{"compound": "Mg2Ga2Se4S", "space_group": "P-3m1, #164", "method": "rev-vdW-DF2", "formation energy per atom [eV/atom]": -0.93}
{"compound": "LaCuGeTe3", "space_group": "Cmcm, #63", "method": "r²SCAN+rVV10", "wavenumber of the lowest optical phonon at the Γ point [1/cm]": 40, "highest phonon frequency [1/cm]": 166}
{"compound": "La-Nb-Pb compound LaNb3Pb", "space_group": "P4/nmm, #129", "method": "r2SCAN", "ρ [g cm⁻³]": 8.49, "decomposition energy ΔEd (compound minus competing phases) [meV atom⁻¹]": 149, "crystal binding energy relative to isolated atoms [eV/atom]": 5.38, "total density of states (TDOS) at EF [per eV per atom]": 0.96}
{"compound": "cesium potassium gold antimonide CsK2Au3Sb2", "space_group": "R-3m, #166", "method": "r2SCAN", "electronic dielectric constant": 8.92}